formula; space group; method; remark; energy of formation [eV per atom]
monoclinic InGa4BN6; Cm; LDA; doubtful: it includes the strain energy of another functional's geometry; -0.55